crystal & functional & remark & result \\
\hline
Ta_Mo+V_S defect complex in free-standing 2H-MoS2 single layer & rev-vdW-DF2 & not checked against measurements & formation energy when neutral (from bcc Ta, bcc Mo and α-S) 2.55 eV \\
substitutional defect Se_S in an unsupported 2H-WS2 sheet one monolayer thick & HSE06 & a lower bound, as the guest's own compounds aren't counted; not checked against measurements & defect formation energy in the neutral charge state, W-rich limit, elemental solid Se reference -0.97 eV; defect formation energy in the neutral charge state, S-rich limit, elemental solid Se reference 0.40 eV \\
Li_ad on free-standing ML h-BN & rev-vdW-DF2 & not checked against measurements & E^f[D^0] with bcc Li as the Li reservoir 1.39 eV \\
nitrogen atom replacing sulfur in a free-standing 1T-SnS2 monolayer & rev-vdW-DF2 & a lower bound, as the guest's own compounds aren't counted; not checked against measurements & formation energy of the neutral defect under Sn-rich conditions, with μ_N referenced to N2 gas 2.22 eV; formation energy of the neutral defect under S-rich conditions, with μ_N referenced to N2 gas 2.77 eV \\
substitutional defect Fe_Se in an unsupported 2H-MoSe2 sheet one monolayer thick & rev-vdW-DF2 & a lower bound, as the guest's own compounds aren't counted; not checked against measurements & defect formation energy in the neutral charge state, Mo-rich limit, bulk bcc Fe as the Fe reservoir 3.00 eV; defect formation energy in the neutral charge state, Se-rich limit, bulk bcc Fe as the Fe reservoir 3.92 eV \\
Mn on W's site beside an adatom of H in free-standing monolayer 2H-WSe2 & rev-vdW-DF2 & the same atoms are lower as another defect; not checked against measurements & formation energy when neutral (from α-Mn, H2 gas and bcc W) 2.24 eV \\
Te-site CH substitutional in a freestanding trigonal-prismatic (2H) MoTe2 monolayer & HSE06 & not checked against measurements & formation energy when neutral (from graphite, H2 gas and solid Te) 2.09 eV \\
Ag on Pt's site in free-standing monolayer 1T-PtSe2 & rev-vdW-DF2 & a lower bound, as the guest's own compounds aren't counted; not checked against measurements & formation energy at q = 0 under platinum-rich conditions with face-centered cubic silver as the Ag source 2.19 eV; formation energy at q = 0 under selenium-rich conditions with face-centered cubic silver as the Ag source 1.31 eV \\